Simulation summary

- Nb3LiO8 in #14: DFT-r2SCAN total magnetic moment per atom 0.0 μ_B/atom
- AlAuSeS in #24: DFT-r2SCAN total magnetic moment per atom 0.0 μ_B/atom
- Pd4Zr3Ge4 in #71: DFT-r2SCAN total magnetic moment per atom 0.0 μ_B/atom
- SnScCuS3 in #36: DFT-HSE06 total magnetic moment per atom 0.0 μ_B/atom
- γ-CuTi-type AgTi: DFT-r2SCAN total magnetic moment per atom 0.0 μ_B/atom
- spinel WAg2O4: DFT-r2SCAN total magnetic moment per atom 0.0 μ_B/atom
- Hf6ON2 in P-31m: DFT-r2SCAN total magnetic moment per atom 0.0 μ_B/atom
- Ir2La4I3 in #166: vdW-DF3-opt2 total magnetic moment per atom 0.0 μ_B/atom